First-principles data

Crystal, Symmetry, Case, Theory, Remark, Result
Al3Lu, "Pm-3m, No. 221", V_Al–V_Lu complex, PBEsol, the same calculation in r2SCAN missed its lab check on diffusion in compounds; a lower path may exist, "migration energy 1.82 eV; activation energy for diffusion (formation + migration), stoichiometric crystal at 300 °C 4.53 eV"
Si–O bond rupture in the Si(NHSiH3)(OSiH3)(OH)-OSiH3 cluster model of silicon oxynitride on acid hydrolysis by H3O⁺ in aqueous medium, -, "with 3 extra explicit water molecules and 1 M etchant, via an associative route", PBE0-D3(BJ)/SMD//B3LYP-D4, "this method missed its lab check; in ωB97M-V/SMD it lies below a neighboring minimum, so is no barrier from that side", "relative free energy of the second transition structure (H transfer) at 25 °C, with the sum of the isolated reactants set to zero 36.3 kJ mol⁻¹"